DFT results

* NpPb$_{2}$RbI$_{8}$ (space group P2/m): r2SCAN+U volume 47.8 Å³/atom